Computed values

We ran ωB97X-D3(BJ) on gaseous WF5(NH2)⁻ (doublet, anion of: amidopentafluorotungsten) and found that its Hirshfeld partial charge on tungsten is 0.64 e, its minimum Hirshfeld charge on a single F atom is -0.34 e, its most positive fluorine Hirshfeld atomic charge is -0.26 e, its stockholder (Hirshfeld) charge on the amido ligand is -0.17 e, its Hirshfeld spin population on the W atom is 0.79 and its lowest spin population on an individual fluorine atom from Hirshfeld analysis is 0.00.

When gaseous WCl5(PMe3) (name: pentachloro(trimethylphosphine)tungsten) is calculated with ωB97X-D3(BJ), the Hirshfeld partial charge on tungsten is 0.41 e, the minimum Hirshfeld charge on a single Cl atom is -0.19 e, the most positive chlorine Hirshfeld atomic charge is -0.10 e, the Hirshfeld charge on the trimethylphosphine ligand is 0.33 e, the Hirshfeld spin population on the W atom is 0.74 and the lowest spin population on an individual chlorine atom from Hirshfeld analysis is -0.01.

We ran ωB97X-D3(BJ) on gaseous W(NtBu)2(NMe2)⁺ (singlet, cation of: bis(tert-butylimido)(dimethylamido)tungsten) and found that its Hirshfeld partial charge on tungsten is 0.87 e, its Hirshfeld charge on each tert-butylimido ligand is -0.01 e and its Hirshfeld charge of the dimethylamido group is 0.15 e.

When gaseous WF6(NHMe2) (name: (dimethylamine)hexafluorotungsten) is calculated with ωB97X-D3(BJ), the Hirshfeld partial charge on tungsten is 0.91 e, the minimum Hirshfeld charge on a single F atom is -0.20 e, the most positive fluorine Hirshfeld atomic charge is -0.19 e and the Hirshfeld charge on the dimethylamine ligand is 0.28 e.

When gaseous WClBr2 (name: dibromochlorotungsten) is calculated with ωB97X-D3(BJ), the Hirshfeld partial charge on tungsten is 0.36 e, the Hirshfeld partial charge on chlorine is -0.13 e, the Hirshfeld charge q(Br) per atom is -0.11 e, the Hirshfeld spin population on the W atom is 2.66, the Hirshfeld spin population on the Cl atom is 0.12 and the integrated spin density on each Br atom (Hirshfeld partitioning) is 0.11.

When gaseous WClBr2⁺ (triplet, cation of: dibromochlorotungsten) is calculated with ωB97X-D3(BJ) (remark: a ground state's spin is unsure), the Hirshfeld partial charge on tungsten is 0.64 e, the Hirshfeld partial charge on chlorine is 0.10 e, the minimum Hirshfeld charge on a single Br atom is 0.11 e, the most positive bromine Hirshfeld atomic charge is 0.15 e, the Hirshfeld spin population on the W atom is 1.80 and the Hirshfeld spin population on the Cl atom is 0.01.

We ran ωB97X-D3(BJ) on gaseous WO3⁺ (doublet, cation of: tungsten trioxide) and found that its Hirshfeld partial charge on tungsten is 1.35 e, its minimum Hirshfeld charge on a single O atom is -0.16 e, its most positive oxygen Hirshfeld atomic charge is -0.02 e, its Hirshfeld spin population on the W atom is -0.08, its lowest spin population on an individual oxygen atom from Hirshfeld analysis is 0.10 and its maximum Hirshfeld spin population on a single O atom is 0.88.

We ran ωB97X-D3(BJ) on gaseous WCp(CO)(NO)⁺ (doublet, cation of: carbonyl(cyclopentadienyl)(nitrosyl)tungsten) and found that its Hirshfeld partial charge on tungsten is 0.52 e, its q_Hirshfeld(Cp) is 0.38 e, its Hirshfeld fragment charge of CO is 0.15 e, its Hirshfeld charge on the nitrosyl ligand is -0.04 e, its Hirshfeld spin population on the W atom is 1.01 and its Hirshfeld spin population on the Cp ligand is 0.12.